Q: What does r2SCAN meta-GGA give for TiWSi2C4 [P3m1]?
A: The energy of formation is -0.1 eV per atom.